First-principles data

* OH-terminated m-ZrO$_{2}$($\bar{1}$11) (4.5 bridging OH nm⁻²), surface Zr atom (bonded to 6 O, and to F of the adsorbate; 1.5 Å below the adsorbate-free surface's top heavy atom; one of 2 alike) beside intact adsorbed SiF4, at a coverage of 0.75/nm²: r2SCAN ΔSCF on r2SCAN+rVV10 geometries (remark: its lab check passed, but had no case like this; a bond of the surface opens; less sure for a transition metal in a compound) Zr 3d5/2 CLS relative to the substrate component 0.20 eV, initial-state Zr 3d5/2 chemical shift referenced to the substrate signal 0.07 eV, final-state contribution to the Zr 3d5/2 core-level shift relative to the substrate peak 0.13 eV